First-principles data

formula & system & method & remark & valence band edge of the top half of the slab, referenced to the vacuum level [eV] & lowest empty level of the top half of the slab, measured from vacuum [eV] \\
\hline
a rearranged form of bare β-Si3N4(0001), after adsorbing 9.3 HF per nm² & 1.50 nm² cell & HSE06//r²SCAN+rVV10 & a rebuilt layer, which a real surface needn't reach & -6.28 & -0.88 \\
H-terminated 4H-SiC(0001̄) (one H per top C) with 6.1 H per nm² replaced by Cl & 0.98 nm² cell & HSE06//r²SCAN+rVV10 & on the hexagonally stacked one of this polytype's two terraces; r2SCAN+rVV10 missed its lab check on level shifts & -6.43 & -3.05 \\
tetragonal SrTiO₃(001) with TiO₂ termination, initially bare, after uptake of 5.0 HCl/nm² & 1.21 nm² cell & HSE06//r²SCAN+rVV10 & a rebuilt layer, which a real surface needn't reach & -8.37 & -4.85 \\
hydroxylated α-Al2O3(1-102), with 4.1 terminal OH and 4.1 bridging OH per nm², after replacing 8.2 OH per nm² by F & 1.22 nm² cell & r²SCAN+rVV10 & a rebuilt layer, which a real surface needn't reach; the starting surface has a lower form & -7.68 & -2.69 \\